Computed values

hexagonal SrAg₂Ga₃ in #191 by PET-OMat-S (machine-learned potential) → E_form -0.27 eV per atom
rhombohedral Mg₂Pt₃Si in #166 by SCAN (remark: doubtful: it includes the strain energy of another functional's geometry) → E_form -1.02 eV per atom
monoclinic IrCo₂Ni₈ in #12 by BEEF-vdW (remark: doubtful: it includes the strain energy of another functional's geometry) → E_form 0.03 eV per atom
tetragonal BaSrHf₂O₆ in #121 by DFT-PBEsol (remark: doubtful) → E_form -3.40 eV per atom